According to HSE12, TlCuSe (space group P63/mmc) (on the lattice of KCuSe) has a threshold energy for strong absorption (10 per micrometer) of 2.288 eV, a reflectance R at λ = 589 nm of 33.35 %, a n(589 nm) of 3.716, an extinction coefficient at 589 nm of 0.249, a n(193 nm) of 1.813 and an extinction coefficient at 193 nm of 2.127.